First-principles data

We ran r2SCAN on the (101) AuMgCa surface (space group Pnma) (top layer CaAu, then Ca) and found that its Δz of surface Ca (positive away from the slab center) is -0.01 angstrom and its Δz of surface Au (positive away from the slab center) is -0.27 angstrom.

When Ba migration by the vacancy mechanism in Ba5P4 (space group Cmce) (charge: 2, path: the easiest) is calculated with r²SCAN+rVV10 on a learned potential's paths, the diffusion barrier is 0.82 eV.

When a dilute Pd solute in Fe3Ge (space group Pm-3m) is calculated with r2SCAN (remark: it replaces Fe), the solution energy at the solubility limit is 0.88 eV and the volume change ΔV is 4.7 Å³ per solute atom.

When a Dy self-interstitial in DyTlSe₂ (space group R3̄m) is calculated with r²SCAN+rVV10 with HSE06 band edges, the emission linewidth at 300 K for electron capture by the +2 charge state is 0.34 eV.